DFT results

We ran r²SCAN+rVV10 on Sb2Br9 (space group P-3m1, No. 164) and found that its net spin moment is 0.0 μB per atom.